Within r2SCAN, an ordered substitutional alloy with Ti occupying 1/16 of the Si sites in Si (silicon) (Fd3̄m, cubic) (Si₁₅Ti (F4̄3m), uncharged cell, pure shear stress on (111) along [112̄], other stresses zero) (remark: the structure may change to another form before the highest stress) is found to have a separation of the neighboring silicon atoms pulled apart most when sheared to 21% strain of 2.436 Å, a separation of the neighboring silicon atoms pulled apart most when sheared to 21.4% strain of 2.447 Å, a separation of the neighboring silicon atoms pulled apart most when sheared to 21.8% strain of 2.450 Å, a separation of the neighboring silicon atoms pulled apart most when sheared to 22.5% strain of 2.452 Å, a separation of the neighboring silicon atoms pulled apart most when sheared to 23.5% strain of 2.462 Å and a separation of the neighboring silicon atoms pulled apart most when sheared to 24.5% strain of 2.472 Å.